Calculated properties

Within r²SCAN, monoclinic Fe$_{5}$Pd$_{7}$Se$_{8}$ (Pm, No. 6) is found to have a heat of formation of -0.25 eV/atom.
Within r²SCAN, rhombohedral Ba$_{3}$La$_{4}$O$_{9}$ (R3, No. 146) is found to have a heat of formation of -3.29 eV/atom.